With r2SCAN with half a core hole, we obtain for an O atom (neighbours Ga at 1.93 Å (which has 6 O), Ga at 1.95 Å (5 O), In at 2.18 Å (5 O)) in melt-quenched amorphous InGaZnO4 (quench rate 270 K/ps) (quenched structure 1, no defects, broadening of 1 eV, energy axis shifted so the ZnO peak matches experiment) (remark: such values missed their lab check; a learned potential made the glass) an O K-edge onset energy (σ = 0.25 Mb) of 531.50 eV, an O K-edge absorption centroid position in the 528–548 eV window of 539.27 eV, an energy position of peak 1 of 4 in the O K-edge X-ray absorption near-edge structure of 533.5 eV, an O K-edge photoabsorption peak location (no. 2 of 4) of 536.7 eV, a position of the 3rd of 4 oxygen K-edge X-ray absorption peaks of 540.0 eV and an energy of the 4th of 4 peaks in the oxygen K-edge X-ray absorption spectrum of 547.1 eV.